DFT results

HSE06 predicts that LiSmGe in P-62m, #189 has a ni at 300 K of 1e+19 cm⁻³, a ni at 600 K of 3.4e+19 cm⁻³ and a ni at 900 K of 7.5e+19 cm⁻³.

HSE06 + SOC gives CdSnSbAs in Cc a ni at 300 K of 7.6e+16 cm⁻³, a ni at 600 K of 7e+17 cm⁻³ and a ni at 900 K of 2.3e+18 cm⁻³.

r²SCAN + SOC gives BaVN2 in Cmce, #64 (remark: The undoped crystal's own electrons and holes change the coefficient by 10 μV/K or more up to 10¹⁸ per cm³ at 300 K, up to 10²⁰ at 600 K and up to 10²¹ at 900 K, and the second set's often at heavier doping and lower temperature too. Those values, of which some even have their sign reversed, hang on the gap, and on giving electrons and holes the same relaxation time. r2SCAN usually makes a gap too narrow) a ni at 300 K of 2.9e+17 cm⁻³, a ni at 600 K of 2.5e+19 cm⁻³ and a ni at 900 K of 1.6e+20 cm⁻³.

r²SCAN + SOC predicts that Ag2AuAlF6 in C2/m, #12 has a ni at 900 K of 9.6e+15 cm⁻³.

r²SCAN + SOC gives CsAuTe in Pmma a ni at 900 K of 1.7e+16 cm⁻³.

HSE06 + SOC gives Cu2In2Te3S in C2, #5 a ni at 600 K of 2.7e+15 cm⁻³ and a ni at 900 K of 9.4e+16 cm⁻³.

r²SCAN + SOC predicts that Cu2MgO4 in I41/a (remark: The undoped crystal's own electrons and holes change the coefficient by 10 μV/K or more up to 10¹⁸ per cm³ at 600 K and up to 10¹⁹ at 900 K, and the second set's often at heavier doping and lower temperature too. Those values, of which some even have their sign reversed, hang on the gap, and on giving electrons and holes the same relaxation time. r2SCAN usually makes a gap too narrow; The holes are so heavy that they may hop rather than move in bands, which the calculation assumes) has a ni at 600 K of 1.1e+17 cm⁻³ and a ni at 900 K of 3.7e+18 cm⁻³.

HSE06 + SOC predicts that CaPb3 in Pm-3m, #221 has a ni at 300 K of 1.1e+21 cm⁻³, a ni at 600 K of 1.2e+21 cm⁻³ and a ni at 900 K of 1.3e+21 cm⁻³.

HSE06 + SOC predicts that Cu2MgSiTeSe3 in Cm, #8 has a ni at 900 K of 8.1e+14 cm⁻³.

r²SCAN + SOC gives WSeS in P-3m1, #164 (remark: The undoped crystal's own electrons and holes change the coefficient by 10 μV/K or more up to 10¹⁸ per cm³ at 900 K, and the second set's often at heavier doping and lower temperature too. Those values hang on the gap, and on giving electrons and holes the same relaxation time. r2SCAN usually makes a gap too narrow. HSE06 gives these bands a gap of 1.33 eV) a ni at 600 K of 1e+16 cm⁻³ and a ni at 900 K of 4.4e+17 cm⁻³.

r²SCAN + SOC gives Ca2Zn2P3 in C2/m (remark: The undoped crystal's own electrons and holes change the coefficient by 10 μV/K or more up to 10¹⁸ per cm³ at 600 K and up to 10¹⁹ at 900 K, and the second set's often at heavier doping and lower temperature too. Those values hang on the gap, and on giving electrons and holes the same relaxation time. r2SCAN usually makes a gap too narrow. HSE06 gives these bands a gap of 0.98 eV) a ni at 300 K of 3.2e+14 cm⁻³, a ni at 600 K of 2.7e+17 cm⁻³ and a ni at 900 K of 3.2e+18 cm⁻³.

r²SCAN + SOC predicts that Ca2PtO4 in Pbam, #55 (remark: The undoped crystal's own electrons and holes change the coefficient by 10 μV/K or more up to 10¹⁸ per cm³ at 900 K, and the second set's often at heavier doping and lower temperature too. Those values hang on the gap, and on giving electrons and holes the same relaxation time. r2SCAN usually makes a gap too narrow. HSE06 gives these bands a gap of 2.85 eV) has a ni at 900 K of 8.6e+16 cm⁻³.

HSE06 + SOC gives wurtzite GaSb a ni at 300 K of 1.5e+14 cm⁻³, a ni at 600 K of 6.7e+16 cm⁻³ and a ni at 900 K of 8e+17 cm⁻³.

r²SCAN + SOC predicts that YBiS3 in P21/m, #11 has a ni at 900 K of 1.6e+16 cm⁻³.

r²SCAN + SOC gives rhombohedral AgBiSe2 in R-3m (remark: The undoped crystal's own electrons and holes change the coefficient by 10 μV/K or more up to 10¹⁸ per cm³ at 300 K, up to 10¹⁹ at 600 K and up to 10²⁰ at 900 K, and the second set's often at heavier doping and lower temperature too. Those values hang on the gap, and on giving electrons and holes the same relaxation time. r2SCAN usually makes a gap too narrow. HSE06 gives these bands a gap of 0.38 eV) a ni at 300 K of 2e+17 cm⁻³, a ni at 600 K of 6.7e+18 cm⁻³ and a ni at 900 K of 3.1e+19 cm⁻³.

r²SCAN + SOC gives β-GeTe (remark: The undoped crystal's own electrons and holes change the coefficient by 10 μV/K or more up to 10¹⁸ per cm³ at 300 K, up to 10¹⁹ at 600 K and up to 10²⁰ at 900 K, and the second set's often at heavier doping and lower temperature too. Those values hang on the gap, and on giving electrons and holes the same relaxation time. r2SCAN can close a real gap. HSE06 gives these bands a gap of 0.29 eV) a ni at 300 K of 1.1e+18 cm⁻³, a ni at 600 K of 1.1e+19 cm⁻³ and a ni at 900 K of 4.5e+19 cm⁻³.